{"formula": "Mg2HfSn2Se8", "sg": "C2/m", "case": "(001) surface", "xc": "r2SCAN+rVV10", "ionization potential [eV]": 5.39}
{"formula": "Ni6Al2O9(2-1-12) slab", "sg": "No. 162", "xc": "r2SCAN", "ionization potential [eV]": 5.05}
{"formula": "RbCu2PaS4", "sg": "Ama2", "case": "(010) surface", "xc": "r2SCAN", "ionization potential [eV]": 4.18}
{"formula": "GaAl4N5(120) slab", "sg": "No. 82", "xc": "r2SCAN", "ionization potential [eV]": 5.77}
{"formula": "K2MgSe2(010) slab", "sg": "No. 72", "xc": "r2SCAN+rVV10", "ionization potential [eV]": 4.11}
{"formula": "AlHf3N5(2-1-12) slab", "sg": "No. 162", "xc": "r2SCAN", "ionization potential [eV]": 3.73}
{"formula": "BeAl2GeAs4", "sg": "I-42m", "case": "(102) surface", "xc": "r2SCAN", "ionization potential [eV]": 5.39}
{"formula": "AgBi2O4(001) slab", "sg": "No. 130", "xc": "r2SCAN", "ionization potential [eV]": 4.52}
{"formula": "SrY2Al8C8", "sg": "P2/m", "case": "(001) surface", "xc": "r2SCAN", "ionization potential [eV]": 1.31}
{"formula": "Li6VO5Cl", "sg": "F-43m", "case": "(110) surface", "xc": "r2SCAN", "ionization potential [eV]": 6.44}
{"formula": "ZrNb2Cl6", "sg": "P-1", "case": "(010) surface", "xc": "r2SCAN+rVV10", "ionization potential [eV]": 4.90}
{"formula": "RbYO2(10-14) slab", "sg": "No. 166", "xc": "r2SCAN", "ionization potential [eV]": 3.75}